First-principles data

| Compound | Symmetry | Case | Method | Remark | Result |
|---|---|---|---|---|---|
| hexagonal Ag1 Au2 Ca3 In3 | P-62m, hexagonal | (10-10) slab, 6.8 Å film | PBEsol | - | surface energy per unit area 0.97 J/m² |
| triclinic Ag2 Au5 | P-1, triclinic | - | HSE06 | - | N(E) within ~0.4 eV of E_F 0.229 states/eV per atom |
| trigonal Al3 Ge2 Sc3 Zn1 | P31m, trigonal | neutral Alᵢ, 27-atom cell | r2SCAN | - | largest displacement of a host atom 2.155 angstrom |
| wolframite-type MgWO4 | P2/c | Mn substituting for W, 1 in 4 | r2SCAN | - | a 4.665 angstrom; lattice parameter b 5.636 angstrom; unit-cell parameter c 4.873 angstrom; average of the 6 shortest interatomic distances from the doping site 1.855 angstrom; change in cell volume per atom -2.304 % |
| NbW2Al | Immm | - | r2SCAN | - | bulk modulus 222 GPa |
| hexagonal Ba1 Si1 Zn1 | P6₃/mmc, hexagonal | (11-20) slab, 8.6 Å film | PET-OMat-S (machine-learned potential) | - | surface energy per unit area 0.66 J/m² |
| monoclinic Nb1 Pd1 | C2/m, monoclinic | (100) slab, 18.1 Å film | LDA | - | N(E) within ~0.2 eV of E_F 0.879 states/eV per atom |
| cubic zinc dioxide | - | Pd_Zn, 1 in 16 | r2SCAN | - | substitution energy 2.81 eV |
| hexagonal Al1 Ba1 Ga3 O7 | P6₃, hexagonal | - | PBEsol | - | CBM effective mass 0.33 m0 |
| rhombohedral Ni4 Pd3 | R3m, rhombohedral | (11-20) slab, 5.2 Å film | PBEsol | - | N(E) within ~0.2 eV of E_F 1.798 states/eV per atom; spin polarization around the Fermi energy -78.74 %; largest atomic spin magnetic moment 0.975 μ_B |
| MnFe2Ga | Immm | (010) surface, 8.0 Å film | LDA | - | WF 4.84 eV |
| cubic Cl6 Cs2 Na1 U1 | Fm-3m, cubic | - | PBEsol | - | magnetization M 0.30 μB/atom |
| monoclinic Au2 Pd1 Zn6 | C2/m, monoclinic | - | HISS | - | N(E) within ~0.2 eV of E_F 0.165 states/eV per atom |
| NbRhNi | Amm2 | (100) surface, 17.3 Å film | MS0 | doubtful: it includes the strain energy of another functional's geometry | surface energy per unit area 2.54 J/m² |
| tetragonal Fe1 Mo1 V2 | P4/mmm, tetragonal | neutral Mo_V, 32-atom cell, from the pure elements | vdW-DF2 | doubtful: it includes the strain energy of another functional's geometry | formation energy E_f 1.04 eV |
| Ti5Mn4Cu | P4/mmm | (101) surface, 11.6 Å film | SOGGA | doubtful | WF 3.65 eV |